O vacancy near the amorphous SiO2/amorphous InGaZnO4 interface, 1.5 Å into the amorphous SiO2 from interface 2 / DFT (r2SCAN) (remark: one site in one model; one charge is only metastable; includes a wider rearrangement of the stack; an unsure charge correction; the same calculation in HSE06 missed its lab check) / transition level above valence band of amorphous InGaZnO4 (+2/+1) 4.33 eV
reactant complex of the gas-phase oxidative addition Cu(acac) + H2O → CuH(acac)(OH), singlet; acac: acetylacetonate / ωB97M-V//ωB97X-D3(BJ) (remark: not checked against measurements) / enthalpy at 298 K relative to the separated reactants -65.0 kJ/mol